The (11-20) surface plane of ScRbGeBr6 (#149) (3.5-Å-thick slab) was studied in r²SCAN, where its computed smallest direct gap equals 3.062 eV.
Within TM, a substitutional aluminum impurity at the germanium site (AlGe) (site 1 of 2) in TiZrGe2O8 (#3) (sublattice concentration 1/4) (remark: doubtful: it includes the strain energy of another functional's geometry) is found to have a substitution energy of -1.5 eV.
Sn5Ge5Si2 (#156) was studied in HISS, where its computed gap between filled and empty levels equals 0.000 eV.
Within SevenNet-l3i5 (machine-learned potential), Zn4CdMgS2Se4 (#1) is found to have a bulk modulus of 56 GPa.
The (10-10) surface plane of SnIrLu (#189) (12.9-Å-thick slab) was studied in optB88-vdW (remark: doubtful: it includes the strain energy of another functional's geometry), where its surface energy equals 1.4 J/m2.
PdPt3V2 (#65) was studied in MACE-MPA-0 (machine-learned potential), where its bulk modulus equals 224 GPa.
Within r²SCAN, a neutral gold vacancy defect (VAu) in Ga3AuNi4 (#123) (supercell of 32 atoms) is found to have a density of states within about 0.4 eV of the Fermi level of 0.494 states/eV per atom.
The (001) surface plane of PdSr2Ba (#63) (10.4-Å-thick slab) was studied in HSE, where its density of states within about 0.2 eV of the Fermi level equals 0.724 states/eV per atom.
Within HSEsol, a substitutional zirconium impurity at the tantalum site (ZrTa) in W7Ta (#200) (sublattice concentration 1/8) (remark: doubtful) is found to have a density of states within about 0.4 eV of the Fermi level of 0.408 states/eV per atom.
B substituting for C (next to 6 Ti) in Ti3TaC2As2 (P3m1) (1 in 8) was studied in OFR2, where its density of states within about 0.4 eV of the Fermi level equals 0.464 states/eV per atom.
Ti substituting for Ta (site 2 of 7) in Ta15Nb (Cmmm) (1 in 45) was studied in vdW-DF2, where its density of states within about 0.4 eV of the Fermi level equals 1.382 states/eV per atom.
A neutral lithium vacancy defect (VLi) (12-fold site) in Li10N3Br (#187) (28-atom cell, chemical potentials of the pure elements) was studied in MS2, where its formation energy equals 2.5 eV.
Within AM05, WCs2OBrCl4 (#107) (remark: doubtful: it includes the strain energy of another functional's geometry) is found to have an energy of mixing from Cs2WOBr5 and Cs2WOCl5 in the I4mm structure of 2.974 meV/atom.
Within PET-OMat-S (machine-learned potential), a neutral iridium vacancy defect (VIr) in Co4IrTa (#216) (24-atom cell, chemical potentials of the pure elements) is found to have a formation energy of 2.9 eV.
Within HSE, the (100) surface plane of Ni2TiHf (#11) (4.7-Å-thick slab) (remark: doubtful) is found to have a density of states within about 0.2 eV of the Fermi level of 0.513 states/eV per atom.
Within r²SCAN, a neutral lead-on-selenium antisite defect (PbSe) (next to 3 Mg and 3 Sn) in SnPbMgSe3 (#156) (supercell of 54 atoms) (remark: doubtful: the moment doesn't fit the electron count, so bands are partly filled on this k-mesh) is found to have a net spin moment of the cell of 1 μB and a largest spin moment on one atom of 0.188 μB.
Within r²SCAN, Pb4Ca2Se3S3 (#47) is found to have a mean electron effective mass of 0.29 m_e.
Within r²SCAN, Ti3ZrGe2 (#107) is found to have a density of states within about 0.4 eV of the Fermi level of 0.936 states/eV per atom.
Within r²SCAN, a substitutional gadolinium impurity at the yttrium site (GdY) in YLaP2 (#123) (sublattice concentration 1/8) is found to have a density of states within about 0.4 eV of the Fermi level of 0.092 states/eV per atom, a spin polarisation near the Fermi level of 3.11 %, a net spin moment of the cell of 6.997 μB and a largest spin moment on one atom of 7.062 μB.
The (100) surface of Ba5RhAu2 (Pbam) (9.0 Å film) was studied in r²SCAN, where its density of states within about 0.2 eV of the Fermi level equals 0.793 states/eV per atom.
Within GGA-PBEsol, the (11-20) surface plane of GaAgAu2Sc4 (#166) (11.9-Å-thick slab) is found to have a density of states within about 0.2 eV of the Fermi level of 0.887 states/eV per atom.
The (100) surface plane of AlB2N2P (#119) (4.5-Å-thick slab) was studied in HSE, where its computed band gap equals 0.0 eV.
The (010) surface plane of V2NiO6 (#38) (8.0-Å-thick slab) was studied in SevenNet-0 (machine-learned potential), where its surface energy equals 0.6 J/m2.
Within GGA-PBEsol, GaNi2Y2 (#71) is found to have a density of states within about 0.4 eV of the Fermi level of 0.773 states/eV per atom.
Within r2SCAN+rVV10, the (010) surface plane of Al2Fe2La2C (#12) (8.4-Å-thick slab) is found to have a density of states within about 0.2 eV of the Fermi level of 0.863 states/eV per atom.
Within HSE, Al2CuNiRu2 (#99) is found to have a density of states within about 0.4 eV of the Fermi level of 0.616 states/eV per atom.
Within optPBE-vdW, Sn3GaPt2Ca2 (#8) is found to have a density of states within about 0.2 eV of the Fermi level of 0.336 states/eV per atom.
The (110) surface plane of Ga2FeY8 (#12) (9.5-Å-thick slab) was studied in WC, where its work function equals 2.5 eV.
A substitutional yttrium impurity at the lanthanum site (YLa) in InLaO3 (#194) (sublattice concentration 1/6) was studied in DD-r2SCANH, where its computed widest gap near the Fermi level equals 4.532 eV and its computed gap between filled and empty levels equals 4.532 eV.
Within rev-vdW-DF2, TaSc8SbS4 (#38) is found to have a computed band gap of 0.0 eV.
Within GGA-PBEsol, a substitutional nitrogen impurity at the carbon site (NC) (site 3 of 4) in TaSi3C4 (#156) (sublattice concentration 1/16) is found to have a substitution energy of -1.1 eV.
Within HSEsol, a neutral platinum-on-nickel antisite defect (PtNi) (next to 4 Fe, 3 Mn, 4 Ni and 1 Pt) in Ni5Pt2Fe2Mn (#12) (supercell of 30 atoms) is found to have a density of states within about 0.4 eV of the Fermi level of 0.287 states/eV per atom, a spin polarisation near the Fermi level of -33.15 %, a net spin moment of the cell of 45.7 μB and a largest spin moment on one atom of 3.919 μB.